Simulation summary

Calculations on CH3C adsorbed on Al/Ir-terminated IrAl(110) (surface cell area 1.02 nm²) with rev-vdW-DF2 (remark: not checked against measurements; at best metastable in rev-vdW-DF2; a forced packing, past saturation; lies above a mixture of thinner and denser layers in rev-vdW-DF2) yield a mean formation energy per adsorbate (10.8 per nm², against CH4(g) and H2(g)) of 2.89 eV.

Calculations on the reaction Si-O + HF → Si-F + H-O of one molecule with one Si-O bond in methylated silica glass (SiCOH) with three Si atoms for every two methyl groups (simulation cell Si27C18O45H54) (one site picked for a low-lying TS, d(Si–O) = 1.63 Å, ∠Si–O–Si = 134°, attacked Si bound to 3 O + 1 C, leaving O to 2 Si) with r2SCAN+rVV10 (remark: barely checked against measurements; the glass is a bond-switching model; probably about 0.2 eV too low, to judge by coupled cluster on molecules; the highest of 2 saddles) yield a transition-state energy (relative to the free gas and the empty glass) of 0.56 eV and an activation barrier (from the molecule's lowest state beside the bond) of 1.00 eV.

With PBEsol on r2SCAN geometries, we obtain for Ag diffusion by exchange with a vacancy in tantalum(IV) carbide (Fm-3m, no. 225) (Ta-site substitutional–vacancy pair, vacancy also on the Ta site) (remark: the same calculation in r2SCAN missed its lab check) an activation energy of diffusion at a fixed vacancy concentration of 4.66 eV.

Calculations on HfO2:(Al,Nb) in the polar Pca2₁ phase, on 6.25% and 6.25% of cation sites respectively (σ = 0, one Hf28Al2Nb2O64 SQS supercell, coherent polarization reversal with polar/spacer layer exchange) with DFT (LDA) (remark: not checked against measurements) yield a switching barrier of 91.8 meV per formula unit, an energy of the reversed state relative to the start, with the dopants left in place of 9.2 meV per formula unit and a spontaneous polarization (half the charge switched along c) of 53.3 μC/cm².

Calculations on a Ga vacancy defect in β-gallium sesquioxide (charge +2, spin 3/2, on the Ga site with 4 O at a mean 1.84 Å, about C1 symmetry, nucleus: O with 1 O at 1.31 Å and 2 Ga at 2.01 to 2.22 Å, 5.48 Å from the atom with the most spin) with r2SCAN on HSE06 geometries (remark: a lower, rearranged state exists; the state is in doubt; the ground state is unsure; in a test radical the isotropic part was over 25% off the all-electron value) yield an isotropic ¹⁷O hyperfine coupling a of -17.6 MHz and an axial ¹⁷O hyperfine coupling b (A∥ = a + 2b) of -20.9 MHz.

Calculations on Mg in place of Al at the 180° domain wall on (10-10) in wurtzite AlN (the zigzag inversion boundary IDB*, at -2% biaxial strain across the polar axis, charge -1, one defect per 92 Å² of wall, wall moving held flat) with r2SCAN on r2SCAN+rVV10 geometries (remark: not checked against measurements; uncorrected for its images' field, which can attract the wall) yield a barrier for the wall to step through the defect (easier direction) of 3.734 eV, a barrier for the wall to step through the defect (harder direction) of 3.928 eV, a highest overall climb for the wall to pass the defect (easier direction) of 3.925 eV and a highest overall climb for the wall to pass the defect (harder direction) of 3.939 eV.

Calculations on a complex of B substituting for Si and B substituting for Si in alpha-quartz silicon(IV) oxide (charge -1, spin 1/2, about C1 symmetry, nucleus: Si with 4 O at 1.60 to 1.63 Å, 3.81 Å from the atom with the most spin) with r2SCAN on HSE06 geometries yield a net spin on the atom (in its Voronoi cell) of 0.002 electrons.

Calculations on ZrO2 in the tetragonal P42/nmc structure with La replacing 6.25% of the cations, charge-balanced by vacancies on 1.56% of the O sites (-1% biaxial strain relative to the polar phase's (111) plane, lowest-energy orientation for this phase, one Zr30La2O63 SQS cell) with r2SCAN+rVV10 (remark: not checked against measurements) yield a shortest edge of the pseudocubic cell of 5.114 Å, a middle edge of the pseudocubic cell of 5.118 Å and a longest edge of the pseudocubic cell of 5.229 Å.